- methylated amorphous SiO2 (a model of SiOCH), with 2.8 Si-CH3 and 1.4 OH per nm², bis(ethylcyclopentadienyl)ruthenium adsorbed on a full inhibitor layer of (tert-butyl)(dimethylamino)dimethylsilane (bound by SiMe2(tBu)(NMe2) + H* → SiC6H15* + C2H7N; 0.7 per nm²), 1.45 nm² cell, gas at 10 Pa: transition-state theory on rev-vdW-DF2//r²SCAN+rVV10 (remark: not checked against measurements; one patch of a glass that a learned potential made; the slab may have a lower form; with estimated vibrations) log₁₀ of the equilibrium fractional surface coverage of the undissociated molecule at 250 °C, reactions excluded -7.9
- gas-phase electron-impact dissociative ionization WH$_{2}$Cl$_{3}$ + e⁻ → H⁺ + WHCl$_{3}$ + 2e⁻: B2GP-PLYP-D3(BJ)//ωB97X-D3(BJ) (remark: not checked against measurements; a structure keeps a stray imaginary mode) thermodynamic threshold (T = 0 K) 15.73 eV